Crystal  Case  Functional  Remark  Hf 4f7/2 binding energy (referenced to the vacuum level of the adsorbate-free surface, calibrated to one measured line) [eV]
hydroxylated monoclinic HfO2(-111), with 2.3 terminal OH and 2.3 bridging OH per nm²  surface Hf atom (bonded to 6 O, and to Cl of the adsorbate; 1.8 Å below the adsorbate-free surface's top heavy atom; one of 3 alike) beside reacted ZrCl4 (split into Cl3Zr (on Hf and O) and Cl (on Hf)), coverage 0.76 per nm²  r²SCAN ΔSCF on r²SCAN+rVV10 geometries  its lab check passed, but had no case like this; its calibration, in a metal, may not carry over; other products may be lower; less sure for a transition metal in a compound  21.42